Ti(C<sub>6</sub>H<sub>6</sub>)<sub>2</sub>(ads) → Ti(C<sub>6</sub>H<sub>6</sub>)(ads) + C<sub>6</sub>H<sub>6</sub>(ads) on Si-terminated TiSi<sub>2</sub>(111) (C54 phase) precovered with 5.5×10¹⁴ I atoms/cm², 1.82 nm² of surface per periodic cell
functional: rev-vdW-DF2
remark: DFT didn't follow the whole path
breaking Ti-C bond distance at the TS: 2.42 Å
imaginary frequency of the transition state (magnitude, rigid slab): 115 1/cm
transition-state net Bader charge of the adsorbate: 0.96 e
zero-point energy correction to the forward activation energy: -0.03 eV